Calculated properties

1. bcc/hcp Ta(110)/Ru(0001) heterointerface, lowest in energy among 3 small supercells, in bottom-up order, commensurate at 9:11 surface cells, at most 0.1% strain, 5° relative rotation of close-packed rows, roughly 50% of atoms randomly interchanged between the two interfacial monolayers: r2SCAN (remark: the mixing is imposed, and needn't be stable) lower tantalum net Bader charge per unit area 14.3 e/nm², net Bader charge per unit area of the upper Ru -14.3 e/nm²